Simulation summary

With r2SCAN meta-GGA, we obtain for InPaGe2O8 in I-4m2 a formation energy per atom of -2.37 eV/atom.